Crystal; System; Method; Remark; Bader effective charge of Ni, positive for electron loss [e]; Total magnetisation [Bohr magnetons]
Ni interstitial in a-GeS2; charge +2, mean over cells' lowest sites; DFT (r2SCAN); "a learned potential made the glass; the guest binds to a flaw of the glass in some cells"; 0.42; 0.0